Computed values

At the DD-PBE0 on HSE06 geometries level, Ti-site Tc (TcTi) in rutile titanium dioxide [P4₂/mnm] (charge -1, spin 1, about D2h symmetry, nucleus: O with 2 Ti at 1.94 to 1.95 Å and 1 Tc at 2.00 Å, 2.0 Å from the atom with the most spin, mean of 2 alike) shows an isotropic ¹⁷O hyperfine constant A_iso of 3.15 MHz, an anisotropic ¹⁷O hyperfine coupling constant b (A∥ = a + 2b) of 1.88 MHz, a quadrupolar coupling constant χ of oxygen-17 of -2.34 MHz and a local spin population from Voronoi analysis of 0.067 electrons.

According to r2SCAN on HSE06 geometries, the S-Nb pair (SO–NbHf) in monoclinic hafnium oxide (charge 0, spin 1/2, on the O site with 3 Hf at a mean 2.08 Å, about C1 symmetry, nucleus: O with 1 Nb at 2.11 Å and 3 Hf at 2.15 to 2.24 Å, 2.11 Å from the atom with the most spin, the higher in isotropic coupling's size of 2 such) (remark: in a test radical the isotropic part was over 25% off the all-electron value) has an isotropic ¹⁷O hyperfine constant A_iso of -5.09 MHz and an anisotropic ¹⁷O hyperfine coupling constant b (A∥ = a + 2b) of -6.01 MHz.

According to r2SCAN on HSE06 geometries, Al-site Na (NaAl) in corundum (alumina) (charge 0, spin 1, about C1 symmetry, nucleus: O with 4 Al at 1.87 to 2.04 Å, 2.17 Å from the atom with the most spin) (remark: in a test radical the isotropic part was over 25% off the all-electron value) has an isotropic ¹⁷O hyperfine constant A_iso of -31.7 MHz and an anisotropic ¹⁷O hyperfine coupling constant b (A∥ = a + 2b) of -24.2 MHz.

According to r2SCAN on HSE06 geometries, Ge on Zr's site next to N on O's site in monoclinic ZrO2 [P21/c] (charge 0, spin 1/2, on the O site with 3 Zr at a mean 2.09 Å, about C1 symmetry, nucleus: O with 1 Ge at 1.86 Å and 2 Zr at 2.07 to 2.18 Å, 2.73 Å from the atom with the most spin) (remark: this charge is never the stable one; in a test radical the isotropic part was over 25% off the all-electron value) has an isotropic ¹⁷O hyperfine constant A_iso of -6.49 MHz and an anisotropic ¹⁷O hyperfine coupling constant b (A∥ = a + 2b) of -3.54 MHz.

At the hybrid DFT (HSE06) level, the Zr-P pair (ZrSi–PSi) in alpha-quartz silica (charge 0, spin 1/2, about C1 symmetry, nucleus: O with 1 Si at 1.63 Å and 1 P at 1.64 Å, 1.64 Å from the atom with the most spin) (remark: this charge is never the stable one) shows an isotropic ¹⁷O hyperfine constant A_iso of -163 MHz, an anisotropic ¹⁷O hyperfine coupling constant b (A∥ = a + 2b) of -22.1 MHz, a quadrupolar coupling constant χ of oxygen-17 of -6.39 MHz, an electric field gradient asymmetry parameter of 0.32, a local spin population from Voronoi analysis of 0.142 electrons and an integrated s spin density inside the atomic PAW sphere of 0.018 electrons.

At the PBEsol on HSE06 geometries level, O on C's site next to Si on C's site in 4H-SiC [P63mc] (4H polytype, charge +1, spin 1/2, on the hexagonal site of C and the quasi-cubic site of C, about Cs symmetry, nucleus: O with 3 Si at 1.78 to 1.81 Å, part of the defect, 2.7 Å from the atom with the most spin) (remark: this charge is never the stable one) shows an isotropic ¹⁷O hyperfine constant A_iso of -143 MHz, an anisotropic ¹⁷O hyperfine coupling constant b (A∥ = a + 2b) of -7.64 MHz, a quadrupolar coupling constant χ of oxygen-17 of 5.94 MHz and a local spin population from Voronoi analysis of 0.096 electrons.

At the DD-PBE0 on HSE06 geometries level, In-site Os (OsIn) in bixbyite indium oxide [Ia3̄] (charge +2, spin 3/2, on the In site with 6 O at a mean 2.18 Å, about S6 symmetry, nucleus: O with 4 In at 2.10 to 2.26 Å, 4.05 Å from the atom with the most spin, mean of 6 alike) shows an isotropic ¹⁷O hyperfine constant A_iso of -2.54 MHz, an anisotropic ¹⁷O hyperfine coupling constant b (A∥ = a + 2b) of -0.57 MHz, a quadrupolar coupling constant χ of oxygen-17 of -1.46 MHz and a local spin population from Voronoi analysis of 0.017 electrons.

At the PBEsol on HSE06 geometries level, the vacancy-Hf pair (VO–HfLa) in hexagonal lanthanum oxide [P3̄m1] (charge -2, spin 3/2, on the O site with 4 La at a mean 2.39 Å, about C3v symmetry, nucleus: O with 4 La at 2.35 to 2.42 Å, 2.39 Å from the atom with the most spin, mean of 6 alike) (remark: the ground state is unsure) shows an isotropic ¹⁷O hyperfine constant A_iso of -0.12 MHz, an anisotropic ¹⁷O hyperfine coupling constant b (A∥ = a + 2b) of -0.59 MHz, a quadrupolar coupling constant χ of oxygen-17 of 0.60 MHz and a local spin population from Voronoi analysis of 0.048 electrons.